Simulation summary

Q: What does PBEsol give for orthorhombic ordered Cs0.5Rb0.5Cl0.5I0.5 (No. 35)?
A: The static dielectric constant ε_0 is 9.

Q: What does PBEsol give for In2Ga3N5 (C2) (remark: doubtful)?
A: The static dielectric constant ε_0 is 13.

Q: What does PBE give for tetragonal YLuV2O8 (No. 82)?
A: The static dielectric constant ε_0 is 17.

Q: What does PBEsol give for monoclinic Be6TeS5 (No. 8)?
A: The static dielectric constant ε_0 is 8.

Q: What does PBE give for MgCdSn2O6 (Cm) (remark: doubtful)?
A: The static dielectric constant ε_0 is 11.

Q: What does PBE give for monoclinic ordered LiGa0.5Al0.5O2 (No. 12)?
A: The static dielectric constant ε_0 is 15.

Task: estimate the PBE result for monoclinic ordered Rb0.5Na0.5HO (No. 6).
Answer: static dielectric constant ε_0 12

Q: What does PBEsol give for SnSi2O6 (C2)?
A: The static dielectric constant ε_0 is 6.

Q: What does PBEsol give for tetragonal InGaTe5 (No. 82) (remark: doubtful)?
A: The static dielectric constant ε_0 is 26.

Q: What does PBE+D3(BJ) give for trigonal ZrMo2O8 (No. 164)?
A: The static dielectric constant ε_0 is 12.

Task: estimate the PBEsol result for K2TlBi3S6 (C2/m) (remark: doubtful: it relaxed to a cell whose proportions differ from the given one's by over 8%).
Answer: static dielectric constant ε_0 48

Task: estimate the PBEsol result for orthorhombic ZrSiO4 (No. 26).
Answer: static dielectric constant ε_0 8
Experiment gives ZrSiO4 (zircon, I41/amd) a static permittivity of 12 (293 K).

Q: What does PBEsol give for rock-salt GaN (remark: doubtful)?
A: The static dielectric constant ε_0 is 57.
Experimentally, GaN (wurtzite, P63mc) has a static permittivity of 9.

Q: What does r2SCAN give for monoclinic SnSi2N4 (No. 6)?
A: The static dielectric constant ε_0 is 10.

Q: What does PBE+D3(BJ) give for MoAsF (R3m) (remark: doubtful)?
A: The static dielectric constant ε_0 is 17.

Q: What does r2SCAN give for rock-salt AgCl?
A: The static dielectric constant ε_0 is 11.
In the lab, it shows a static permittivity of 12.3 (at 2 MHz).